DFT results

According to PBE, CdZn<sub>2</sub>S<sub>3</sub> (I-4m2) ((001) plane strained biaxially by -1%) has an elastic strain energy of 1.036 meV/atom and a half-trace of the in-plane stress tensor (compression negative) of -0.743 GPa.
According to PET-OMat-S (machine-learned potential), A15 V<sub>3</sub>Sn (Pm-3n) ((001) plane strained biaxially by +0.5%) has an elastic strain energy of 0.288 meV/atom and a half-trace of the in-plane stress tensor (compression negative) of 0.613 GPa.
At the PBE level, GeSi<sub>2</sub>O<sub>6</sub> (C222) ((001) plane strained biaxially by +0.75%) shows an elastic strain energy of 0.554 meV/atom and a half-trace of the in-plane stress tensor (compression negative) of 0.880 GPa.
At the LDA level, Cu<sub>5</sub>NiSn<sub>2</sub> (Amm2) ((010) plane strained biaxially by -1%) (remark: doubtful) shows an elastic strain energy of 1.410 meV/atom.
According to MACE-MPA-0 (machine-learned potential), SnSi5 (I-4m2) (-2.4% uniaxial strain along [100]) has an elastic strain energy of 4.201 meV/atom and an axial stress under uniaxial loading (tensile positive) of -2.446 GPa.
At the PBEsol level, Cd<sub>2</sub>Zn<sub>2</sub>Se<sub>3</sub>Te (Cm) (-4.5% equibiaxial strain in (001), other strain components zero) shows an elastic strain energy of 43.99 meV/atom and a half-trace of the in-plane stress tensor (compression negative) of -6.355 GPa.
At the rigid-ion Morse (force field) level, cubic strontium titanate (-2.4% axial strain in the [110] direction) shows an elastic strain energy of 5.830 meV/atom and an axial stress under uniaxial loading (tensile positive) of -6.549 GPa.
At the PBE level, Mg2GeSiN4 (Pc) (-1.5% uniaxial strain along [001]) shows an elastic strain energy of 1.818 meV/atom and an axial stress under uniaxial loading (tensile positive) of -3.273 GPa.